DFT results

C_Si defect near the polar-face SiO2/4H-SiC interface, SiC side of interface 2 between C-face 4H-SiC(000-1) and SiO2, depth 3.8 Å, site with bonds to 4 C
functional: HSE
remark: one site in one model; one charge is only metastable; its depth differs with its charge; this method missed its lab check
transition level above valence band of 4H-SiC (+1/0): -0.30 eV
transition level below conduction band of 4H-SiC (+1/0): 3.44 eV
transition level above valence band of amorphous SiO2 (+1/0): 2.10 eV
transition level below conduction band of amorphous SiO2 (+1/0): 5.37 eV